Computed values

bare RuAl(110), surface Ru atom (bonded to 6 Al and 4 Ru, and to O and C of the adsorbate; 0.1 Å above the adsorbate-free surface's top heavy atom; one of 2 alike) beside reacted Cr(CO)6 (split into C5CrO5 (on Al and Ru) and CO (on Al and Ru)), coverage 1.00 per nm² by r2SCAN ΔSCF on r2SCAN+rVV10 geometries (remark: its lab check passed, but had no case like this; other products may be lower) → core-level Ru 3d5/2 binding-energy shift (relative to the substrate's own line) 0.23 eV, initial-state part of the Ru 3d5/2 shift (relative to the substrate's own line) 0.32 eV, final-state (screening) part of the Ru 3d5/2 shift (relative to the substrate's own line) -0.09 eV
non-crystalline InGaZnO4 formed by cooling at 3 kelvin per picosecond, O atom (neighbours In at 2.08 Å (which has 5 O), Zn at 2.10 Å (5 O), In at 2.13 Å (5 O); 2.58 Å from the defect) at an O vacancy (charge +1; the missing O was bonded to 2 In, 1 Ga and 1 Zn; nearest metals Zn at 1.8 Å, In at 2.0 Å, Ga at 2.1 Å, In at 3.1 Å and Ga at 3.6 Å) by LAK on r2SCAN geometries (remark: a learned potential made the glass; it may ionize in a larger cell; this form is never the stable one in HSE06) → net s spin on the atom (in its PAW sphere) 0.004 electrons, net p spin on the atom (in its PAW sphere) 0.058 electrons
Si(100) slab with Cl surface coverage of 5.1 atoms per square nanometre, built from the bare p(2×2) surface with buckled dimers, removal of one surface atom as SiCl4(g), surface area of 1.18 nm² per cell by r2SCAN+rVV10 (remark: not checked against measurements; an upper bound) → removal energy (at the easiest site found, with any ligands taken from the surface) 5.87 eV
amorphous In-Ga-O with In:Ga = 2:1, In atom (with a share of the trapped electrons; neighbours O at 2.05, 2.25 and 2.35 Å; H at 2.23 Å; nearest metal In at 2.91 Å; 1.71 Å from the defect) at an O vacancy holding one H (charge -1; as H on metal; the missing O was bonded to 3 In and 1 Ga; nearest metals In at 1.7 Å, Ga at 2.2 Å, In at 2.2 Å, Ga at 2.5 Å and Ga at 3.5 Å) by r2SCAN (remark: such values missed their lab check, which had only other elements; a learned potential made the glass; metals trap two of the electrons, and in HSE06 such forms are almost never as stable as charge +1) → quadrupole coupling C_Q of ¹¹⁵In -435 MHz, field-gradient asymmetry η 0.79
oxidative addition (OA) of gaseous H2O to gaseous Ir(acac)(CO) giving gaseous IrH(acac)(OH)(CO), acac: acetylacetonate by ωB97X-D3(BJ) → O-H distance (broken bond, in the product) 2.88 Å, O-H Mayer bond order (broken bond, in the product) 0.03, Ir-O distance (new bond in the product) 1.95 Å, Ir-O Mayer bond order (new bond in the product) 0.94, Ir-H distance (new bond in the product) 1.53 Å, Ir-H Mayer bond order (new bond in the product) 0.97
(100)-oriented Si0.5Ge0.5 with a 2×1 surface whose dimer atoms each carry one Cl, etch step Cl2(g) → Cl (on the site's neighbour Ge and the site's own Ge) + Cl (on the site's own Ge), with the surface's Ge-Ge parted (the first reaction of Cl2 near the Ge-Si back bond of (*Ge)(*Si)GeCl2; once the site has reacted with 1 Cl2), at a site with one Ge that starts bonded to Cl at 2.18, Cl at 2.27, Si at 2.44 and Ge at 2.52 Å, 1.22 nm² cell by rev-vdW-DF2//r2SCAN+rVV10 (remark: r2SCAN+rVV10 missed its lab check on barriers; another bond may react more easily; includes the strain of a crowded layer; one random arrangement of the alloy) → activation barrier (from the adsorbed state) 0.47 eV, transition-state energy (relative to the separated reactants) 0.25 eV, reverse barrier 1.94 eV, overall barrier (largest rise from any state to a later one) 0.47 eV
polar Pca2₁ phase of ZrO2 with 3.12 cat.% Sc and 3.12 cat.% Ta, zero pressure, single Zr30ScTaO64 SQS realization, lowest switching path found with all atoms free to move independently, 32 f.u. by HSE06 on r2SCAN+rVV10 geometries → theoretical band gap (at the transition state) 5.5 eV
the reaction cyclo[C(CHCH3)CHCHCHCH]* → cyclo[C(CHCH2)CHCHCHCH]* + H* on Ru(0001) by rev-vdW-DF2 (remark: this method missed its lab check) → activation barrier from the adsorbed reactant 0.56 eV, energy of the transition state relative to the gas-phase reactant -3.20 eV
zinc-blende GaAs (F-43m), interstitial Si, charge +2 by HSE06 (partly with r2SCAN force constants) + T-matrix (remark: not checked against measurements; the defect's scattering is probably a little low; a weak resonance can come from the cell's size; from a small supercell, whose images affect the defect strongly) → resonant phonon-scattering frequency 3.8 THz
the gas-phase dissociative ionization e⁻ + InEt2Cl → InEtCl⁺ + C2H5 + 2 e⁻ by ωB97M-V//ωB97X-D3(BJ) (remark: not checked against measurements) → thermochemical threshold energy at 0 K 9.24 eV
gaseous Cr(CO)4, name: tetracarbonylchromium by ωB97M-V without VV10//ωB97X-D3(BJ) → dipole moment 3.87 D
TiAlN2 (I41/amd), O migration by the interstitial mechanism, at rest O takes a site of N and pushes that atom out, in the fastest direction, within the (001) plane, under 1 bar of O2, as if the solution stayed dilute and no compound formed by r2SCAN+rVV10 + harmonic transition-state theory on rescaled r2SCAN geometries and vibrations (remark: not checked against measurements) → log10 of the permeability in atoms/(m s) (100 °C) -21.4, log10 of the permeability in atoms/(m s) (400 °C) -4.2, log10 of the permeability in atoms/(m s) (800 °C) 3.9
gaseous TiS⁻, doublet, anion of: titanium monosulfide by ωB97X-D3(BJ) → zero-point energy 0.033 eV, harmonic wavenumber 526 cm-1
amorphous In2O3, O atom (bonded to 4 In; 3.98 Å from the defect) at interstitial H (charge -1; as a hydroxyl; nearest metals In at 2.6 Å, In at 2.7 Å, In at 3.0 Å, In at 3.2 Å and In at 3.2 Å) by LAK on r2SCAN geometries (remark: such values missed their lab check; a learned potential made the glass; it may ionize in a larger cell; metals trap two of the electrons, and in HSE06 such forms are almost never as stable as charge +1; includes a lasting rearrangement of the glass; the sign means little, as η is near 1) → quadrupole coupling C_Q of ¹⁷O 1.18 MHz
interstitial O in amorphous In-Zn oxide (In:Zn = 5:1), mean over sites by r2SCAN (remark: a learned potential made the glass; not checked against measurements, and a related check on crystals missed; the RPA puts such levels lower in energy) → transition level below conduction band (0/-2) 0.32 eV
Mo(CO)6 on clean Cu2O(111), molecular adsorption, coverage 0.81 nm⁻² by r2SCAN+rVV10 (remark: not checked against measurements; partly dissociated, with a bond stretched by over 18%; a bond of the surface opens) → adsorption energy (negative if bound) -1.41 eV
amorphous Ga-Zn-O with Ga:Zn = 1:5, 13 O atoms (those within 4 Å of the defect) at an O vacancy (charge 0; the missing O was bonded to 4 Zn; nearest metals Zn at 1.5 Å, Zn at 1.6 Å, Zn at 2.3 Å, Zn at 2.4 Å and Zn at 3.6 Å) by r2SCAN (remark: not checked against measurements; a learned potential made the glass) → mean initial-state O 1s binding-energy shift (relative to the same atoms without the defect) -0.14 eV
cubic calcium fluoride (Fm-3m, No. 225), complex of H at an interstitial site and O on the F site, lowest-energy structure taken separately for each charge by HSE06 (remark: the pair may not be bound; not checked against measurements) → transition level above valence band (+2/+1) 1.27 eV
one excess H2O in molecular or dissociated (2 OH) form in a-InGaZnO (In/Ga/Zn = 1/1/4), at a site beside a void where it rests at charge 0 as two hydroxyls, with O bonded to Zn at 1.97 Å, Zn at 1.98 Å, Zn at 2.00 Å, and O bonded to Zn at 1.88 Å, Zn at 2.10 Å, Ga at 2.14 Å by HSE06 (relaxed in HSE06) (remark: a learned potential made the glass; not checked against measurements, and a related check on crystals missed; one site in one model; includes a lasting rearrangement of the glass; the glass itself moved as HSE06 relaxed it) → energy as two hydroxyls less that as the whole molecule -0.29 eV
rutile nickel difluoride by rev-vdW-DF2 (remark: open d shells are described poorly without a U; on a k-mesh that can miss the band edges) → theoretical band gap 1.3 eV; vs experiment: band gap 9.0 eV
shorted MIM capacitor with a wurtzite AlN(0001) layer and SrNbO3(001) electrodes (NbO2 termination), monodomain film of 8 cation layers, SrNbO3 in the cubic perovskite structure strained to match it, abrupt interfaces by PBEsol on r2SCAN+rVV10 geometries (remark: the same calculation in r2SCAN+rVV10 missed its lab check; the electrode is strained by up to 5.7%; an electrode reconstructed; includes any change in the interface's bonding) → change in the electron barrier on polarization switching (pointing away from the electrode minus toward it) 0.34 eV
rearranged form of bare β-Si3N4(0001), after replacing 2 N by 3 O at 4.0 places per nm², surface area of 1.50 nm² per cell by RPBE//r2SCAN+rVV10 (remark: a rebuilt layer, which a real surface needn't reach) → shift of the vacuum level from the unmodified surface (against the potential deep in the slab) 0.27 eV
Ta at the Σ9 (221)[1-10] symmetric tilt boundary in face-centred cubic Cu, substitutional (Cu replaced), solute loading 1.3 atoms per nm² by r2SCAN → shortest Ta-Cu distance 2.46 Å, Bader charge of the Ta solute 1.25 e, expansion normal to the boundary, relative to the clean one 0.04 Å
amorphous In-Ga-O with In:Ga = 1:5, In atom (neighbours O at 2.08, 2.12, 2.14, 2.23 and 2.25 Å; nearest metal Ga at 3.09 Å; 5.1 Å from the defect) at an O vacancy (charge +1; the missing O was bonded to 3 Ga; nearest metals Ga at 1.8 Å, Ga at 2.2 Å, Ga at 2.2 Å, Ga at 2.7 Å and Ga at 3.4 Å) by HSE06 on r2SCAN geometries (remark: not checked against measurements; a learned potential made the glass; this method's Ga and In couplings were 30 to 70% too small in two measured radicals; the isotropic part lacks core polarization; this form is never the stable one in HSE06) → isotropic ¹¹⁵In hyperfine coupling 70.1 MHz, principal ¹¹⁵In hyperfine value (smallest in size) 68.5 MHz, principal ¹¹⁵In hyperfine value (middle in size) 68.7 MHz, principal ¹¹⁵In hyperfine value (largest in size) 72.9 MHz